Formula  Functional  Remark  Migration barrier [eV]
diffusion of the Si self-interstitial in bulk C11b WSi2  RPBE  not checked against measurements  0.40